| crystal | symmetry | system | method | result |
|---|---|---|---|---|
| ordered Ga0.5Al0.5N | Cm | uniaxially strained by +1.5% along [100] | DD-r2SCANH | calculated smallest direct gap 4.932 eV |
| C2CuV4Zn | P-6m2 | - | DFT-r2SCAN | resistivity from phonons at 300 K (in the basal plane) 80.51 μΩ cm; resistivity from phonons at 300 K (along c) 72.81 μΩ cm; electron-phonon coupling constant λ 0.761; electrons' mean free path at 300 K 2.120 nm |